{"compound": "Mg6CdO7", "space_group": "R-3m", "method": "a search for surface states (r²SCAN)", "computed combined extension of occupied and unoccupied surface states into the gap [eV]": 0.41, "computed intrusion of filled surface bands into the bulk gap [eV]": 0.04, "computed in-gap extent of unoccupied surface states below the bulk CBM [eV]": 0.37}
{"compound": "Mg₃SeS₂", "space_group": "Cmcm, orthorhombic", "method": "a search for surface states (r²SCAN+rVV10)", "remark": "may differ on a face or cut of like energy", "computed combined extension of occupied and unoccupied surface states into the gap [eV]": 0.56, "computed intrusion of filled surface bands into the bulk gap [eV]": 0.00, "computed in-gap extent of unoccupied surface states below the bulk CBM [eV]": 0.56}
{"compound": "TlGaTe2", "space_group": "C2", "system": "face: (0 0 1), atoms: as cut", "method": "a search for surface states (r²SCAN)", "computed combined extension of occupied and unoccupied surface states into the gap [eV]": 0.00, "computed intrusion of filled surface bands into the bulk gap [eV]": 0.00, "computed in-gap extent of unoccupied surface states below the bulk CBM [eV]": 0.00}
{"compound": "Mg3SbN", "space_group": "Pm-3m", "system": "face: (1 1 0), atoms: as cut", "method": "a search for surface states (r²SCAN+rVV10)", "computed combined extension of occupied and unoccupied surface states into the gap [eV]": 1.22}